Task: estimate the r2SCAN result for a (100)-oriented surface of double perovskite Ba₂YbTaO₆.
Answer: surface formation energy 1.2 J/m²